DFT results

EAM (force field) run on Ag5Al4 in No. 2 finished: volume = 16.9 Å³ per atom
GAM run on Pb4CdSe2Te3 in No. 160 finished: volume = 36.8 Å³ per atom